[r2SCAN] A15 AlV3, 2p core orbital of vanadium, reference: vanadium, in space group 229: binding energy from the Fermi level = 511.87 eV, binding energy shift = -0.23 eV, initial state part of the shift = -0.06 eV, screening part of the shift = -0.17 eV
[r2SCAN] Ti5Ge3 (titanium germanide) (space group P63/mcm, #193), 2p core orbital of titanium, reference: titanium, in space group 194: binding energy from the Fermi level = 453.82 eV, binding energy shift = 0.02 eV, initial state part of the shift = 0.04 eV, screening part of the shift = -0.02 eV
[HSE06] Y2BiO2 (yttrium bismuth oxide) (space group I4/mmm, #139), 4f7/2 core orbital of bismuth: binding energy from the Fermi level = 154.79 eV
[r2SCAN] ScRu4B4 (scandium ruthenium boride) (space group I41/acd, #142), 1s core orbital of boron, reference: ZrB2, in space group 191: binding energy from the Fermi level = 187.53 eV, binding energy shift = -0.37 eV, initial state part of the shift = -0.13 eV, screening part of the shift = -0.24 eV
[r2SCAN] V2C (vanadium carbide) (space group P-3m1, #164), 2p core orbital of vanadium, reference: vanadium, in space group 229: binding energy from the Fermi level = 512.90 eV, binding energy shift = 0.80 eV, initial state part of the shift = 0.69 eV, screening part of the shift = 0.11 eV
[r2SCAN] Nb3Te (niobium telluride) (space group Pm-3n, #223), 3d core orbital of niobium, reference: niobium, in space group 229: binding energy from the Fermi level = 202.97 eV, binding energy shift = 0.67 eV, initial state part of the shift = 0.71 eV, screening part of the shift = -0.04 eV
[r2SCAN] C2SbY4 (space group Cmcm, #63), 1s core orbital of carbon, reference: graphite, in space group 194: binding energy from the Fermi level = 281.20 eV, binding energy shift = -3.20 eV, initial state part of the shift = -1.70 eV, screening part of the shift = -1.49 eV
[HSE06] FeB-type HfSi (space group Pnma), Hf 4f7/2 core level: binding energy from the Fermi level = 14.49 eV